DFT results

According to r2SCAN meta-GGA, the (21$\bar{3}$1) facet of RuY$_{6}$O$_{12}$ [R$\bar{3}$, rhombohedral] has a surface energy per unit area of 0.9 J/m^2.